Compound & Symmetry & System & Theory & Remark & Result \\
\hline
rhombohedral NaBa$_{3}$SbO$_{6}$ & #167 & neutral missing O atom (VO), pure-element reservoirs, 44-atom supercell & MACE-MPA-0+D3(BJ) (machine-learned potential) & - & defect formation energy 4.70 eV \\
trigonal Sc$_{3}$Zn$_{4}$Si$_{2}$ & #157 & Si-site Ge (GeSi), 1/6 substitution & rev-vdW-DF2 & - & density of states within about 0.4 eV of the Fermi energy 0.389 states/eV per atom \\
Pb3Sn2S2Te3 & Cm & (010) surface, 8.7 Å film & LDA & - & electron affinity 4.08 eV \\
rhombohedral BiInF$_{6}$ & #148 & - & DD-PBE0 & - & calculated largest E$_{g}$ near the Fermi energy 7.872 eV; calculated electronic gap between occupied and empty levels 7.872 eV \\
tetragonal Ru$_{2}$Ni$_{3}$PtAl$_{6}$ & #123 & Ru-site Ag (AgRu), 1/8 substitution & r2SCAN & - & density of states within about 0.4 eV of the Fermi energy 0.361 states/eV per atom \\
rhombohedral HfZr$_{2}$NbN$_{4}$ & #166 & N-site C (CN) (next to 3 Hf and 3 Zr), 25% C substitution & r2SCAN & - & lattice constant a 3.229 Å; c lattice constant 31.44 Å; average distance from the impurity site to the 6 nearest atoms 2.282 Å; change in average atomic volume 2.054 % \\
tetragonal PdAuAgCu & #99 & - & r2SCAN & - & density of states within about 0.4 eV of the Fermi energy 0.305 states/eV per atom \\
orthorhombic Al$_{5}$P$_{2}$Sb$_{3}$ & #44 & neutral missing Sb atom (VSb) (site 2 of 2), 30-atom simulation cell & rMGGAC & - & total spin moment m$_{s}$ of the cell 1 μB; highest spin moment of any atom 0.098 μB \\
rhombohedral CoPt$_{2}$Cu$_{2}$ & #160 & - & r2SCAN & - & average volume per atom 13.3 Å³ per atom \\
monoclinic ZrSi$_{2}$O$_{6}$ & #15 & - & AM05 & - & calculated largest E$_{g}$ near the Fermi energy 4.923 eV; calculated electronic gap between occupied and empty levels 4.923 eV \\
(100)-oriented monoclinic Ca$_{2}$Pd$_{2}$Ge surface & #15 & d$_{slab}$ = 9.4 Å & PBEsol & - & density of states within about 0.2 eV of the Fermi energy 0.488 states/eV per atom \\
tetragonal CuAgTlAlS$_{4}$ & #82 & - & PBEsol & - & average volume per atom 21.2 Å³ per atom \\
triclinic Hf$_{3}$ZrO & #1 & O-site P (PO) (next to 5 Hf and 1 Zr), 1/6 substitution & PBEsol & - & ΔE$_{sub}$ 4.19 eV \\
ScOCl & - & Cl-site Te (TeCl) in a sheet, 1/8 substitution & PBEsol & doubtful & electron affinity 6.08 eV \\
orthorhombic CoPd$_{2}$Pt$_{2}$Ni$_{4}$ & #44 & - & EAM (force field) & - & average volume per atom 12.6 Å³ per atom \\
monoclinic W$_{3}$Mo$_{2}$Ge$_{2}$Si$_{8}$ & #12 & Ge-site Zn (ZnGe), 1/6 substitution & r2SCAN & - & density of states within about 0.4 eV of the Fermi energy 0.202 states/eV per atom \\
trigonal Ge$_{2}$Sb$_{2}$Se$_{5}$ & #164 & freestanding sheet, 2L & rev-vdW-DF2 & - & electron affinity 4.89 eV \\
monoclinic Nb$_{5}$Rh & #10 & - & PBEsol & - & Debye temperature derived from elastic moduli 346.0 K \\
monoclinic Zr$_{3}$S$_{2}$Se$_{4}$ & #12 & - & r²SCAN+D3(BJ) & doubtful & m$_{e}$* 0.52 m_0 \\
hexagonal Sc$_{2}$CS & #194 & S-site Sb (SbS), 1/8 substitution & HSE06 & - & density of states within about 0.4 eV of the Fermi energy 0.075 states/eV per atom \\
(0001)-oriented rhombohedral Ir$_{3}$Cu$_{2}$ surface & #166 & d$_{slab}$ = 10.7 Å & r2SCAN & - & work function φ 5.77 eV \\
InGaAl2O6 & R3m & Mg substituting for Ga, 1 in 4 & DD-RSH-CAM & doubtful & calculated largest E$_{g}$ near the Fermi energy 3.189 eV \\
trigonal Hf$_{3}$NbC$_{2}$Si$_{2}$ & #156 & - & HSE06 & - & density of states within about 0.2 eV of the Fermi energy 0.392 states/eV per atom \\
Ba2ZnSn & Fm-3m & Sr substituting for Ba, 1 in 16 & PBEsol & - & ΔE$_{sub}$ -0.04 eV \\